Calculated properties

Crystal, Symmetry, Case, Method, Remark, Result
Si(111) with one H on each top Si atom, -, "etch step (*Si)SiI3 + I(g) → *Si• + SiI4(g) (I• breaking the last Si-Si back bond; once the site has reacted with 2 HI), 1.15 nm² surface cell", HSE06-D3(BJ)//r2SCAN+rVV10 with a ωB97M-V cluster correction, not checked against measurements; other bonds change too; without the halogen atom's spin-orbit coupling, reaction energy (from the separated reactants to the separated products) -1.08 eV
wurtzite-type Zn0.67Mg0.33O containing Ga at 8.33% of cation sites and charge-balancing cation vacancies at 4.17% of cation sites, -, "stress-free, Zn26Mg16Ga4O48 SQS supercell, one configuration", LDA, not checked against measurements, static permittivity perpendicular to c (at fixed strain) 7.72; static permittivity along c (at fixed strain) 9.48
CuAu-I ordered InGaAs2, #115, "V(In)–Si(In) pair, In and Ga in alternate (001) planes (the real alloy is mostly random), charge -2, Cs symmetry, local vibrational mode: the 2nd highest of 3", r2SCAN, -, isotope shift of the harmonic wavenumber (³⁰Si in place of ²⁸Si at the defect's Si) -9.5 cm-1
"initially bare Ru(0001), then modified (added O: 11.9 per nm²)", -, "recoil ejection of O from the surface, kick along the outward normal to the O atom, which has 3 O-Ru bonds to the surface and is outermost, 0.76 nm² cell at 0 K", r2SCAN molecular dynamics, "this method missed its lab check on differences between elements' cohesive energies; from the kinematics of one elastic head-on hit from behind, so not a sputtering threshold", minimum He ion energy to give the threshold recoil 8.19 eV; minimum Ne ion energy to give the threshold recoil 5.32 eV; minimum Ar ion energy to give the threshold recoil 6.42 eV; minimum Kr ion energy to give the threshold recoil 9.74 eV; minimum Xe ion energy to give the threshold recoil 13.5 eV; minimum electron energy to give the threshold recoil 36.9 keV
Si–Si bond rupture in aqueous medium with HF2⁻ as the etching species (silicon represented by the cluster Si(SiH3)F2–SiH3), -, "4 added explicit waters, c(etchant) = 1 mol/L, along the associative path", LC-ωPBE-D3(BJ)/SMD//B3LYP-D4, this method missed its lab check, Gibbs energy of the product complex relative to the separated reactants (25 °C) -118.5 kJ/mol
bare (0001) β-Si3N4, -, "N atom (in C2H6N; bonded to 2 C, and to Si of the surface) of reacted Ti(NMe2)4 (split into C6H18N3Ti (on N and Si) and C2H6N (on Si)), adsorbed at an areal density of 0.67/nm²", HSE06 ΔSCF on r2SCAN+rVV10 geometries, "its lab check passed, but had no case like this; the surface is metastable, as it has a lower form; other products may be lower", "core-level N 1s binding energy (from the vacuum level of the adsorbate-free surface, calibrated to one measured line) 403.83 eV; core-level N 1s binding-energy shift (relative to the substrate's own line) 1.17 eV"
Co(0001) (clean surface), -, "ordered monolayer of the phosphonic acid C10H6F17O3P (R-PO(OH)2 → RPO3H* + ½ H2, R = 1H,1H,2H,2H-perfluorodecyl), 2.72 molecules/nm², 1 per cell", rev-vdW-DF2, this kind of calculation missed its lab check; such tilts were far too large, tilt of the tails from the surface normal 47 degrees
Cl-terminated Si0.5Ge0.5(100)-(2×1) (one Cl per dimer atom), -, "recoil ejection of SiCl from the surface, kick 25° from the outward normal at a random open azimuth to the group SiCl as a whole, which has 3 Si-Ge bonds to the surface and whose Si lies 2.03 Å below the highest atom, 1.22 nm² cell at 0 K, one trajectory after a recoil of 7.851 eV", r2SCAN molecular dynamics, -, gain in potential energy (at 12.3 fs) 1.12 eV; gain in potential energy (at 26.2 fs) 3.19 eV; gain in potential energy (at 43.06 fs) 4.69 eV; gain in potential energy (at 63.68 fs) 4.88 eV; gain in potential energy (at 86.32 fs) 5.32 eV; gain in potential energy (at 109.57 fs) 5.42 eV
solid Re(Me)4O, -, "C2/c phase, molecular solid, 2 formula units in each primitive cell", rev-vdW-DF2, -, density 2.691 g/cm³; lattice constant along the unique axis 5.542 Å; lowest optical phonon wavenumber at Γ 30 cm-1
cubic BN, -, "V(B)–C(B) pair, charge +1, spin 3/2, about Cs symmetry, nucleus: N with 3 B at 1.52 to 1.53 Å, 2.81 Å from the atom with the most spin, mean of 2 alike", HSE06, -, principal ¹⁴N hyperfine value (smallest in size) 5.08 MHz; principal ¹⁴N hyperfine value (middle in size) 5.15 MHz; principal ¹⁴N hyperfine value (largest in size) 39.9 MHz; core-polarization part of the isotropic ¹⁴N hyperfine coupling -11.7 MHz
transition state for the gas-phase protolysis reaction SiBr3OH + H2O → SiBr2(OH)2 + HBr, -, singlet reaction channel, ωB97X-D3(BJ), -, H-Br distance (forming bond) 2.00 Å; H-Br Mayer bond order (forming bond) 0.27
dissociation of RuCl2(CO)3* into RuCl(CO)3* and Cl* on the Al-terminated RuAl(100) surface precovered with 14.9 Al atoms/nm², -, surface cell area 1.07 nm², r2SCAN+rVV10//rev-vdW-DF2, "the same calculation in rev-vdW-DF2 missed its lab check on clean surfaces' barriers; the layer is metastable; a lower path, on which other bonds change too, may exist", energy of the transition state relative to the gas-phase reactant -4.01 eV